DFT results

1. hexagonal intermetallic MnFe2Co in P-6m2, no. 187: MEAM (force field) isotropic shear modulus μ (Hill approximation) 52.04 GPa, VRH Young's modulus 142.2 GPa, elastic constant C11 249.4 GPa, elastic constant C12 146.3 GPa, elastic constant C13 127.6 GPa, elastic constant C33 296.7 GPa
2. tetragonal intermetallic Fe2Co2PtNi in P4mm, no. 99, +1.2% biaxial strain parallel to (001): GGA-PBE (remark: doubtful: the k-mesh, or the interpolation on it, may be too coarse) average DOS within approximately ±0.2 eV of the Fermi level 0.714 states/eV per atom, degree of spin polarisation around EF -54.55 %
3. hexagonal intermetallic HfTaFe4 in P6_3mc, no. 186: LAK average DOS within approximately ±0.4 eV of the Fermi level 0.567 states/eV per atom, degree of spin polarisation around EF 16.58 %, largest local spin magnetic moment μ_spin 2.620 μB
4. orthorhombic Mg3PAs in Pmm2, no. 25, -1.5% biaxial strain parallel to (010): GGA-PBEsol (remark: doubtful) average electronic part of the relative permittivity 8.046
5. NbNiAl2 in I-4m2, on the lattice of NbRuAl2: GGA-PBEsol ⟨dNN⟩ 2.754 Å, average nearest-neighbor distance at the 12-coordinate Ni site 2.766 Å
6. orthorhombic intermetallic Pt2AgZn in Pmmm, no. 47, -1% biaxial strain parallel to (100): PET-MAD-S 1.6 (machine-learned potential) elastic strain energy 1.950 meV atom⁻¹, mean biaxial stress (tension positive) -2.068 GPa
7. InGe2SbS5, 2D slab, +2.4% equibiaxial in-plane strain: GGA-PBE (remark: doubtful) ionization potential 5.80 eV
8. monoclinic AlB4N4P in Cm, no. 8, under 2.5 GPa: rev-vdW-DF2 theoretical minimum direct band gap 1.247 eV
9. rhombohedral BaSnCSe in R3m, no. 160, under 2 GPa: GGA-PBE mean Fermi velocity ⟨vF⟩ 2.106 10⁵ m/s
10. L12 MgAg3, under biaxial strain of +1.5% in the (001) plane, other dimensions fixed: TPSS average DOS within approximately ±0.2 eV of the Fermi level 0.292 states/eV per atom, mean Fermi velocity ⟨vF⟩ 12.59 10⁵ m/s, elastic strain energy 4.619 meV atom⁻¹, mean biaxial stress (tension positive) 2.681 GPa
11. hexagonal WVSe2Te2 in P-6m2, no. 187, FM: rev-vdW-DF2 theoretical band gap 0.00 eV
12. PtSb2 in I4/mmm: PBE+D3(BJ) density 11.15 g/cm³, ⟨dNN⟩ 2.880 Å, lattice parameter along the a axis 3.260 Å, lattice constant c 12.30 Å, average nearest-neighbor distance at the 4-coordinate Sb site 2.880 Å; vs experimental value: PtSb2 (Pa-3): density 10.964 g/cm³ (300 K)